DFT results

a-HfO2 slab with 6.7 surface OH per nm², reaction O-[C3H9Si]* + LaCp3 → O-La(C5H5)2* + [C3H9Si]C5H5 (LaCp3 = tris(cyclopentadienyl)lanthanum) at a full inhibitor layer of (dimethylamino)trimethylsilane (bound by SiMe3(NMe2) + H* → SiC3H9* + C2H7N; 2.5 per nm²), less one molecule per cell,, lateral cell area 1.19 nm², under 10 Pa of gas | transition-state theory on HSE06-D3(BJ)//r2SCAN+rVV10 (remark: not checked against measurements; a spectator ligand has slipped on or left its metal; one patch of a glass that a learned potential made; with estimated vibrations) | log10 of the net rate per site in s⁻¹ at 150 °C, for this reaction in the absence of competing ones: -18.1 | log10 of the net rate per site in s⁻¹ at 250 °C, for this reaction in the absence of competing ones: -13.2 | log10 of the net rate per site in s⁻¹ at 350 °C, for this reaction in the absence of competing ones: -11.4